Computed values

r²SCAN run on MgLaInSiO₆ [I4̄] (remark: doubtful) finished: hole mass (harmonic mean over directions) = 3.141 m_e
PBEsol+SOC run on K₂PdF₆ [P3̄m1], neutral F vacancy (VF), 27-atom cell finished: net spin moment of the cell = 0.991 μB, largest spin moment on one atom = 0.584 μB, largest orbital moment on one atom, in size = 0.115 μB
N12 run on (1 0 0) CaPdAlSi₂ surface [I4̄m2], 6.1 Å film finished: surface energy = 1.40 J/m2
r2SCAN+rVV10 run on Hf₂FeIr [P4/mmm], Zn substitutional on Fe (ZnFe), 1 in 8 finished: density of states within about 0.4 eV of the Fermi level = 0.554 states/eV per atom, spin polarisation near the Fermi level = 20.55 %, net spin moment of the cell = 6.572 μB, largest spin moment on one atom = 1.758 μB
HSE06 run on Cs₂LiIrBr₆ [P3̄m1], Cl substitutional on Br (ClBr), 1 in 18 finished: lattice constant a = 7.649 Å, lattice constant c = 6.510 Å, mean distance from the doped site to its 2 nearest neighbours = 2.436 Å, change in volume per atom = -0.698 %
PBEsol run on (0 1 0) Ta₃W₂C₅ surface [Immm], 4.4 Å film finished: surface energy = 1.72 J/m2
BEEF-vdW run on ScCo₂ [Fd3̄m], neutral Sc vacancy (VSc), 24-atom cell, Sc-rich finished: formation energy = 2.63 eV
optB88-vdW run on In₃Al₃N₄P₂ [P1], neutral N vacancy (VN) (next to 1 Al), 24-atom cell, from the pure elements (remark: doubtful: it includes the strain energy of another functional's geometry) finished: formation energy = 2.34 eV
BEEF-vdW run on Cu₆Zn₅Ge [P2/m], Co substitutional on Cu (CoCu) (next to 4 Cu, 2 Ge and 6 Zn), 1 in 12 (remark: doubtful: the cells may differ in a second way, such as a distortion that only some of them made, so their differences needn't come from the stated change) finished: density of states within about 0.4 eV of the Fermi level = 0.303 states/eV per atom
LAK run on Al₄AsSb₃ [P3m1] (remark: doubtful: it includes the strain energy of another functional's geometry) finished: formation energy = -0.27 eV/atom
r2SCAN+D3(BJ)-ATM run on (1 0 0) RbICl surface [P1̄], 18.3 Å film finished: ionization potential = 5.52 eV
r²SCAN run on (0 0 1) ScRu₄Sn₆ surface [I4̄2m], 14.6 Å film finished: density of states within about 0.2 eV of the Fermi level = 0.462 states/eV per atom
MACE-MPA-0 (machine-learned potential) run on Ga₅Al₇ [C2/m] finished: formation energy = 0.03 eV/atom
HSE06 run on IrPtCuAl [F4̄3m], Au substitutional on Pt (AuPt), 1 in 8 (remark: doubtful: it includes the strain energy of another functional's geometry) finished: substitution energy = 1.11 eV
r2SCAN+SOC run on SrMgPt₂Zn [I4̄m2], La substitutional on Sr (LaSr), 1 in 5 finished: density of states within about 0.4 eV of the Fermi level = 0.368 states/eV per atom
r²SCAN run on SrCa5Mg4 [P4/mmm], Hf substituting for Ca (site 2 of 3), 1 in 20 finished: lattice constant a = 3.957 Å, lattice constant c = 21.77 Å, mean distance from the doped site to its 4 nearest neighbours = 3.092 Å, change in volume per atom = -2.390 %
BEEF-vdW run on (1 1 0) LiMgPdSn-type CrFeCoGe surface, 8.0 Å film (remark: doubtful) finished: work function = 4.77 eV
vdW-DF3-opt1 run on MgAuIn, (110) film, about 9 Å thick finished: work function = 4.27 eV
r2SCAN+rVV10 run on (1 1 0) CaV₃O₈ surface [C2/m], 4.7 Å film finished: ionization potential = 6.39 eV
PET-OMAD-S (machine-learned potential) run on Sc₄InGeC₂ [P6̄m2], neutral Ge-on-C antisite (GeC), 32-atom cell, from the pure elements finished: formation energy = 1.97 eV
PBEsol run on stannite Cu₂HgGeS₄, Sc substitutional on Ge (ScGe), 1 in 4 finished: theoretical widest gap near the Fermi level = 0.264 eV, theoretical gap between filled and empty levels = 0.000 eV [observed: undoped Cu2HgGeS4 (high-temperature orthorhombic, Pmn21): band gap 1.6 eV]
LDA run on (0 0 1) Fe₂Co surface [Fmmm], 5.9 Å film (remark: doubtful: it includes the strain energy of another functional's geometry) finished: surface energy = 3.14 J/m2
r²SCAN run on Zr₂Pd₄ZnAl [P3̄m1], In substitutional on Pd (InPd) (next to 4 Pd, 3 Zn and 4 Zr), 1 in 16 finished: lattice constant a = 4.319 Å, lattice constant c = 8.545 Å, mean distance from the doped site to its 11 nearest neighbours = 2.871 Å, change in volume per atom = 1.410 %
PBEsol run on (1 1 0) Zr₂NbRh surface [P4/mmm], 4.7 Å film finished: work function = 3.82 eV
r2SCAN+D4 run on (0 1 0) LaCO surface [C2/m], 7.9 Å film finished: ionization potential = 4.75 eV
HSEsol run on Ca5Mg [P-62m] finished: density of states within about 0.4 eV of the Fermi level = 0.831 states/eV per atom
r²SCAN run on Mo₃Cu₄Al₄ [Cm], Ag substitutional on Cu (AgCu) (site 4 of 4), 1 in 12 finished: density of states within about 0.4 eV of the Fermi level = 0.486 states/eV per atom
PBEsol run on CsRbTeF₆ [P3], neutral F vacancy (VF) (4-fold site), 27-atom cell finished: net spin moment of the cell = 1 μB, largest spin moment on one atom = 0.221 μB
HSE06 run on Nb₄W₃, (0001) slab, about 13 Å thick ({111} on the underlying cubic axes), with V for the outermost W (remark: doubtful: the result may owe much to the strain of another method's geometry) finished: magnetic moment = 0.26 μB/atom
r²SCAN run on Pt₃Pd₃Ge₂Si [P6̄] finished: formation energy = -0.57 eV/atom
HISS run on Nb₂Cu, (001) slab, about 9 Å thick, with Cr for the outermost Nb finished: density of states within about 0.2 eV of the Fermi level = 0.444 states/eV per atom, spin polarisation near the Fermi level = 16.88 %, largest spin moment on one atom = 3.529 μB
HSE06 run on (1 0 0) CaY₂O₂ surface [I4/mmm], 3.9 Å film (remark: doubtful: it includes the strain energy of another functional's geometry) finished: surface energy = 0.73 J/m2